At the r2SCAN+rVV10 level, amorphous B0.54Si0.38La0.08O1.147N0.362 (remark: a learned potential made the glass) shows a density of 2.599 g/cm³, a modulus of elasticity of 69.6 GPa, an average cation coordination number of 3.67, a bond length (mean) of 1.676 Å and a per-atom formation energy of -2.32 eV/atom. At the r2SCAN meta-GGA level, amorphous 32.5In2O3·35.8SnO2·31.8ZnO (remark: a learned potential made the glass) shows a static k value of 15.8.